Computed values

## monoclinic zirconia (space group P2₁/c, No. 14), Nb–Sr complex (Nb_Zr–Sr_Zr), charge -2, spin 1/2, about C1 symmetry, nucleus: Nb with 7 O at 1.94 to 2.29 Å, part of the defect and with the most spin
HSE06 results
remark: transition-metal guests' couplings missed their lab check; much of the isotropic part may be the PAW potential's error; the PAW potential put a test molecule's isotropic part far off; the orbital term is left out, and may be large
isotropic ⁹³Nb hyperfine coupling a: -257 MHz